Relaxed structures from a DFT study of these cases:
- an O vacancy with added F near the interface of SiO2 on relaxed Si0.5Ge0.5(001)
- an O vacancy near the interface of SiO2 on relaxed Si0.5Ge0.5(001)

They can include metastable forms and reference structures, such as a clean host or a free molecule. Learned potentials proposed many of the starting structures, and made any amorphous part.

A periodic cell (FGe47H4O71Si89, charge -1), relaxed in HSE06:
212
Lattice="11.1006 0 0 0 11.1006 0 0.0499 0.6202 30.3851" pbc="T T T"
O 10.51 5.472 0.182
O 10.971 0.387 0.334
O 5.366 9.195 0.424
O 3.541 10.979 0.446
Ge 6.651 1.165 0.531
Ge 1.714 7.321 0.528
Si 4.71 4.795 0.738
Si 0.962 1.502 0.834
Si 6.62 6.315 0.775
Si 9.943 10.296 0.794
Si 9.523 4.436 0.945
Si 5.848 8.317 1.727
Si 2.72 0.341 1.823
Ge 5.644 2.936 1.932
Si 2.868 5.739 1.918
Ge 0.113 8.582 1.929
Si 8.243 0.162 2.048
Ge 10.963 3.03 2.167
Si 8.206 5.663 2.344
Ge 4.134 1.6 3.3
Si 1.462 4.386 3.334
Ge 4.244 7.193 3.252
Si 6.988 9.747 3.305
Si 1.542 9.913 3.301
Ge 9.744 7.193 3.362
Ge 9.588 1.556 3.493
Si 6.949 4.172 3.562
Ge 5.541 11.188 4.648
Ge 0.047 0.123 4.711
Si 2.794 2.998 4.723
Ge 0.041 5.731 4.732
Ge 5.524 5.683 4.747
Si 2.862 8.547 4.704
Si 8.377 8.534 4.774
Si 8.325 2.923 4.946
Ge 1.44 1.568 6.104
Si 4.122 4.342 6.148
Ge 1.47 7.14 6.105
Ge 7.005 7.084 6.113
Si 4.167 9.89 6.121
Si 9.734 9.888 6.142
Ge 6.93 1.463 6.171
Si 9.74 4.357 6.162
Ge 0.047 2.979 7.519
Ge 5.546 2.958 7.519
Si 2.777 5.703 7.517
Si 8.355 5.694 7.525
Ge 0.042 8.53 7.525
Ge 5.59 8.528 7.49
Si 2.798 11.246 7.498
Si 8.355 11.212 7.531
Ge 4.137 1.55 8.919
Ge 9.717 1.553 8.889
Si 1.441 4.338 8.908
Si 6.991 4.322 8.893
Ge 4.162 7.113 8.879
Ge 9.707 7.108 8.911
Si 1.453 9.895 8.911
Si 6.993 9.869 8.904
Si 2.793 2.985 10.29
Si 8.363 2.965 10.264
Ge 0.02 5.675 10.289
Ge 5.566 5.692 10.272
Si 2.812 8.516 10.281
Si 8.324 8.515 10.283
Ge 5.59 11.243 10.29
Ge 0.039 11.256 10.302
Si 9.687 9.879 11.632
Ge 1.453 1.595 11.711
Ge 7.013 1.583 11.676
Si 4.147 4.344 11.667
Si 9.709 4.307 11.666
Ge 1.458 7.074 11.668
Ge 6.962 7.11 11.687
Si 4.18 9.869 11.661
Ge 5.603 3.044 13.039
Si 8.338 5.664 13.011
Ge 11.078 8.483 12.971
Si 8.365 11.239 13.041
Si 2.857 11.256 13.029
Ge 0.029 3.014 13.117
Si 2.794 5.654 13.099
Ge 5.525 8.503 13.107
Si 1.405 9.869 14.258
Ge 4.259 1.585 14.42
Ge 9.702 7.032 14.388
Si 7.035 9.848 14.406
Ge 9.7 1.569 14.458
Si 6.95 4.44 14.469
Ge 4.117 7.049 14.532
Si 1.446 4.337 14.57
Si 2.614 8.498 15.725
Ge 0.077 11.206 15.738
Si 8.292 3.021 15.767
Si 8.311 8.404 15.755
Ge 5.716 11.245 15.805
Si 2.821 2.876 15.88
Ge 11.125 5.774 15.95
Ge 5.701 5.867 15.997
Ge 3.74 10.247 16.837
Si 1.997 0.846 16.94
Si 10.128 9.401 16.871
Si 4.317 4.252 17.148
Si 0.779 7.794 17.082
Si 7.138 1.567 17.169
Ge 9.817 4.134 17.24
H 10.878 3.019 17.476
Si 7.377 7.017 17.46
O 8.379 0.945 18.07
O 3.485 5.11 18.326
H 3.951 9.846 18.293
Si 5.445 2.591 18.386
O 6.591 8.214 18.405
O 9.781 9.843 18.43
O 1.794 0.745 18.604
O 4.309 1.453 18.741
O 0.92 7.761 18.751
Si 8.91 10.981 19.16
O 1.036 5.266 19.259
O 2.305 3.042 19.449
Si 9.261 4.878 19.448
Si 2.878 1.556 19.488
Si 2.475 4.614 19.482
O 9.891 6.364 19.727
Si 0.381 6.645 19.785
Si 6.637 9.003 19.792
O 7.589 10.309 19.805
O 5.846 3.144 19.863
O 7.795 4.848 20.109
O 9.836 0.625 20.28
O 5.154 9.523 20.262
F 10.054 3.851 20.39
Si 6.492 4.257 20.81
O 3.09 1.131 21.021
O 2.945 4.991 20.975
O 5.48 5.487 21.011
O 7.164 8.026 20.985
O 3.765 7.468 21.101
O 0.8 6.937 21.32
Si 4.302 8.932 21.506
Si 4.063 5.96 21.575
Si 10.381 11.371 21.76
O 3.036 9.818 21.941
O 9.928 9.841 21.987
O 0.875 11.424 22.037
O 6.773 3.526 22.221
Si 2.479 11.318 22.19
Si 6.816 8.062 22.553
O 5.355 8.752 22.748
O 9.662 1.204 22.86
Si 0.438 6.722 22.873
O 6.848 6.557 23.115
O 4.004 5.862 23.184
O 10.265 7.619 23.233
O 11.002 5.256 23.297
Si 9.51 9.014 23.29
O 7.911 8.901 23.38
O 3 0.674 23.656
Si 6.43 3.089 23.729
O 1.74 7.061 23.783
O 5.069 2.244 23.866
Si 9.163 1.876 24.23
O 7.575 2.082 24.229
O 9.876 3.284 24.419
Si 3.069 6.371 24.397
O 6.365 4.445 24.626
Si 10.079 4.855 24.563
Si 7.091 5.894 24.56
O 9.988 9.697 24.635
Si 3.97 1.423 24.713
O 8.675 5.646 24.706
O 2.712 5.089 25.296
O 3.885 7.426 25.31
O 9.503 0.985 25.529
O 3.092 2.504 25.525
O 6.483 6.937 25.656
O 4.638 11.529 25.825
O 10.869 5.147 25.936
Si 10.165 10.668 25.864
O 0.658 10.801 26.084
Si 3.149 3.912 26.291
Si 5.136 7.573 26.33
O 5.226 9.136 26.757
O 4.589 4.182 26.968
Si 4.479 10.538 27.112
O 9.491 10.03 27.19
O 2.895 10.304 27.347
O 2.15 3.868 27.533
Si 10.61 5.056 27.513
Si 1.436 10.945 27.486
O 4.897 6.701 27.674
O 1.414 1.397 27.862
O 9.111 5.564 27.866
O 10.805 3.529 28.065
Si 5.136 5.16 28.125
O 0.581 6.053 28.217
O 6.692 4.748 28.272
Si 1.18 2.901 28.35
O 5.021 11.144 28.536
Si 10.156 9.637 28.605
O 0.61 10.122 28.605
O 10.197 8.063 28.886
Si 7.967 5.413 28.991
Si 0.194 7.01 29.466
O 4.41 4.988 29.559
H 7.419 2.303 29.676
O 7.442 6.806 29.671
O 9.332 10.362 29.784
O 1.547 2.946 29.913
O 8.568 4.451 30.166
Si 5.053 11.266 30.178
H 2.79 8.929 30.365

A periodic cell (FGe47H4O71Si89, charge -1), relaxed in HSE06:
212
Lattice="11.1006 0 0 0 11.1006 0 0.0499 0.6202 30.3851" pbc="T T T"
O 10.463 5.529 0.158
O 10.96 0.368 0.356
O 5.372 9.197 0.432
O 3.548 10.98 0.446
Ge 6.658 1.16 0.53
Ge 1.702 7.326 0.518
Si 4.71 4.804 0.732
Si 0.965 1.489 0.796
Si 6.62 6.323 0.779
Si 9.941 10.282 0.842
Si 9.513 4.457 0.919
Si 5.855 8.321 1.735
Si 2.723 0.345 1.819
Ge 5.647 2.937 1.924
Si 2.869 5.748 1.914
Ge 0.124 8.575 1.954
Si 8.242 0.168 2.07
Ge 10.978 3.045 2.118
Si 8.206 5.663 2.346
Ge 4.142 1.6 3.299
Si 1.469 4.384 3.324
Ge 4.25 7.195 3.256
Si 6.994 9.746 3.321
Si 1.557 9.916 3.31
Ge 9.75 7.184 3.373
Ge 9.613 1.576 3.477
Si 6.953 4.169 3.562
Ge 0.059 0.131 4.711
Si 2.804 2.998 4.721
Ge 0.053 5.722 4.735
Si 2.877 8.549 4.713
Ge 5.548 11.188 4.655
Ge 5.533 5.683 4.752
Si 8.388 8.53 4.785
Si 8.344 2.926 4.941
Ge 1.458 1.566 6.111
Ge 1.486 7.133 6.107
Ge 7.021 7.075 6.125
Si 4.184 9.887 6.133
Si 9.752 9.888 6.146
Ge 6.953 1.46 6.169
Si 4.134 4.338 6.153
Si 9.758 4.35 6.169
Ge 0.065 2.974 7.529
Ge 5.569 2.954 7.519
Si 2.792 5.698 7.526
Si 8.377 5.684 7.537
Ge 0.064 8.525 7.527
Ge 5.609 8.524 7.502
Si 2.818 11.243 7.508
Si 8.374 11.209 7.538
Ge 4.165 1.545 8.925
Ge 9.739 1.544 8.901
Si 1.459 4.331 8.922
Si 7.018 4.306 8.905
Ge 4.184 7.104 8.887
Ge 9.736 7.098 8.919
Si 1.478 9.884 8.919
Si 7.017 9.863 8.915
Si 8.388 2.949 10.287
Si 2.823 2.978 10.297
Ge 0.041 5.666 10.313
Ge 5.595 5.682 10.274
Si 2.84 8.508 10.295
Si 8.352 8.503 10.288
Ge 0.065 11.245 10.308
Ge 5.617 11.239 10.305
Si 9.719 9.86 11.636
Ge 1.486 1.58 11.712
Ge 7.044 1.561 11.71
Si 4.188 4.331 11.672
Si 9.725 4.297 11.693
Ge 1.494 7.063 11.688
Ge 6.991 7.097 11.691
Si 4.21 9.863 11.678
Si 8.34 5.652 13.041
Ge 11.111 8.476 12.985
Si 2.887 11.248 13.045
Ge 0.064 2.992 13.118
Ge 5.632 3.037 13.064
Si 2.85 5.643 13.108
Ge 5.569 8.494 13.116
Si 8.405 11.202 13.064
Si 1.439 9.858 14.278
Ge 4.299 1.565 14.439
Ge 9.748 7.002 14.391
Ge 9.734 1.546 14.457
Si 1.505 4.312 14.549
Si 6.971 4.419 14.523
Ge 4.161 7.059 14.548
Si 7.067 9.818 14.45
Si 8.364 2.999 15.774
Si 8.422 8.412 15.792
Si 2.657 8.498 15.751
Ge 0.123 11.205 15.754
Ge 5.76 11.238 15.839
Si 2.864 2.866 15.892
Ge 0.097 5.736 15.909
Ge 5.642 5.819 16.062
Si 10.217 9.41 16.934
Ge 3.776 10.253 16.861
Si 2.041 0.852 16.957
Si 0.833 7.737 17.081
Si 7.142 1.601 17.186
Ge 9.802 4.229 17.247
Si 4.222 4.267 17.275
Si 7.223 7.175 17.437
H 10.777 3.171 17.799
O 8.351 0.945 18.116
F 7.115 4.478 18.079
O 3.195 5.098 18.311
H 3.966 9.87 18.324
O 6.505 8.37 18.366
Si 5.506 2.674 18.472
O 9.823 9.883 18.47
O 1.832 0.769 18.614
O 0.965 7.582 18.727
O 4.325 1.546 18.787
Si 8.427 5.521 18.769
Si 8.925 11.005 19.203
O 0.744 5.119 19.436
O 9.658 6.562 19.387
Si 2.898 1.574 19.533
Si 2.262 4.612 19.549
O 2.248 3.028 19.612
Si 0.119 6.595 19.715
Si 6.599 9.065 19.814
O 7.632 10.297 19.875
O 6.058 3.01 19.969
O 9.846 0.66 20.324
O 7.947 4.955 20.277
O 5.14 9.605 20.312
Si 6.612 4.249 20.836
O 5.422 5.35 20.895
O 7.066 7.957 20.911
O 3.129 1.061 21.037
O 2.813 5.107 20.979
O 3.849 7.455 21.076
O 0.451 7.016 21.252
Si 4.072 5.922 21.525
Si 4.309 8.927 21.533
Si 10.394 11.398 21.805
O 3.021 9.765 21.994
O 9.893 9.889 22.046
O 0.893 11.409 22.057
Si 2.495 11.282 22.213
O 6.865 3.59 22.295
Si 6.786 7.96 22.498
Si 0.408 6.808 22.839
O 5.374 8.73 22.76
O 9.739 1.273 22.907
O 4.083 5.791 23.14
O 6.762 6.456 23.059
O 10.908 5.372 23.266
O 7.936 8.711 23.3
Si 9.487 9.067 23.357
O 10.494 7.85 23.512
O 1.836 7.002 23.575
O 3.031 0.656 23.667
Si 6.477 3.08 23.763
O 5.088 2.268 23.862
Si 9.181 1.944 24.258
O 7.575 2.004 24.252
O 9.73 3.428 24.349
Si 3.102 6.326 24.305
Si 10.017 4.974 24.548
Si 7.06 5.903 24.548
Si 3.996 1.434 24.706
O 6.444 4.411 24.706
O 8.657 5.823 24.716
O 9.59 9.924 24.683
O 2.702 5.074 25.231
O 3.848 7.41 25.248
O 3.094 2.501 25.506
O 9.653 1.192 25.61
O 6.427 6.963 25.607
O 4.668 11.556 25.83
O 10.842 5.183 25.917
Si 10.088 10.775 25.906
O 0.598 10.653 26.038
Si 3.125 3.916 26.257
Si 5.08 7.58 26.286
O 5.168 9.138 26.724
O 4.55 4.193 26.965
Si 4.462 10.553 27.098
O 9.429 10.188 27.263
O 2.87 10.354 27.309
Si 1.387 10.935 27.42
O 2.098 3.87 27.477
Si 10.584 5.086 27.495
O 4.85 6.713 27.637
O 1.287 1.408 27.693
O 9.088 5.601 27.85
O 10.761 3.56 28.052
Si 5.106 5.182 28.107
O 0.565 6.067 28.208
Si 1.125 2.889 28.275
O 6.666 4.783 28.254
O 5.007 11.126 28.534
Si 10.14 9.688 28.621
O 0.596 10.169 28.606
O 10.2 8.1 28.817
Si 7.945 5.439 28.975
Si 0.173 7.044 29.438
O 4.396 5.016 29.552
H 7.441 2.298 29.683
O 7.428 6.83 29.669
O 1.54 2.858 29.828
O 9.322 10.33 29.848
O 8.55 4.473 30.147
Si 5.056 11.261 30.174
H 2.779 8.94 30.366
